Bi2AgLa (P4/nmm)
functional: DFT (r2SCAN)
density: 9.65 g/cm³
states at Fermi level: 0.366 per eV per atom